DFT results

At the DFT-r2SCAN level, a neutral Sb antisite on the As site (Sb_As) (site 4 of 5) in Ga2Al6As5Sb3 (Cm) (48-atom cell, from the pure elements) shows an E_form of 0.67 eV.
According to r²SCAN+D3(BJ), a neutral La-site vacancy (V_La) (next to 8 Cu and 4 Ge) in lanthanum copper germanide (La2Cu3Ge) (Fmmm) (36-atom cell, from the pure elements) has an E_form of 4.00 eV.
At the N12 level, a neutral Ag-site vacancy (v_Ag) in silver vanadium fluoride (AgVF6) (R-3) (32-atom cell, from the pure elements) (remark: doubtful: it includes the strain energy of another functional's geometry) shows an E_form of 2.04 eV.
At the vdW-DF2 level, a neutral In interstitial (In_i) in In5GaSe3S3 (P1) (36-atom cell, from the pure elements) (remark: doubtful: it includes the strain energy of another functional's geometry) shows an E_form of 2.29 eV.
At the DFT-PBEsol level, a neutral Cr-on-Ta antisite (site 2 of 3) in Ta3Nb2CrC6 (P3m1) (48-atom cell, from the pure elements) shows an E_form of 1.96 eV.
At the MACE-MPA-0 (machine-learned potential) level, a neutral C interstitial in Sr2MgIn7 (P-4m2) (30-atom cell, from the pure elements) shows an E_form of 2.88 eV.
At the MS-B86bl level, a neutral Tl antisite on the Br site (Tl_Br) in TlCdAsBr6 (P312) (27-atom cell, from the pure elements) (remark: doubtful: it includes the strain energy of another functional's geometry) shows an E_form of 1.59 eV.
At the SevenNet-l3i5 (machine-learned potential) level, a neutral As vacancy (8-fold site) in Sr2Ag4SbAs3 (P-4m2) (30-atom cell, from the pure elements) shows an E_form of 0.06 eV.
At the DFT-HSE06 level, a neutral Cu-on-Ni antisite in NiCu3 (I4/mmm) (32-atom cell, Cu-rich) (remark: doubtful: it includes the strain energy of another functional's geometry) shows an E_form of 0.06 eV.
According to DFT-r2SCAN, a neutral As antisite on the Ru site (As_Ru) (next to 2 As and 4 P) in RuAsP (P2/m) (24-atom cell, from the pure elements) has an E_form of 4.80 eV.
At the DFT (LDA) level, a neutral N interstitial in Y6ScGaN8 (P2/m) (32-atom cell, from the pure elements) (remark: doubtful: it includes the strain energy of another functional's geometry) shows an E_form of 0.49 eV.
According to GAM, a neutral Nb-on-Ta antisite (site 1 of 2) in HfTa2Nb5N8 (P1) (32-atom cell, from the pure elements) (remark: doubtful: it includes the strain energy of another functional's geometry) has an E_form of -0.29 eV.
According to DFT-PBEsol, a neutral Ba-site vacancy (V_Ba) in barium copper oxide (BaCu2O4) (I41/a) (28-atom cell, from the pure elements) has an E_form of 8.77 eV.
At the DFT (LDA) level, a neutral Cs-site vacancy (V_Cs) in Cs2NbSBr5 (I4mm) (36-atom cell, from the pure elements) (remark: doubtful: it includes the strain energy of another functional's geometry) shows an E_form of 5.28 eV.
At the DFT-PBEsol level, neutral Li in an interstitial position (Li_i) in AgCd3PS6 (Cc) (44-atom cell, from the pure elements) shows an E_form of -0.70 eV.
According to r²SCAN-L, a neutral As interstitial in MgRuAs (Pnma) (24-atom cell, from the pure elements) (remark: doubtful: it includes the strain energy of another functional's geometry) has an E_form of 3.10 eV.